Calculated properties

a-InGaZnO₄ model prepared by cooling at 3 K/ps, Ga atom (bonded to 5 O; 3.71 Å from the defect) at an O vacancy (charge +2; the missing O was bonded to 2 Ga and 1 Zn; nearest metals Ga at 1.9 Å, Ga at 2.0 Å, Zn at 2.7 Å, Zn at 2.8 Å and Zn at 3.2 Å)
functional: r²SCAN
remark: such values missed their lab check; a learned potential made the glass; the sign means little, as η is near 1
quadrupole coupling C_Q of ⁷¹Ga: 15.6 MHz
field-gradient asymmetry η: 0.93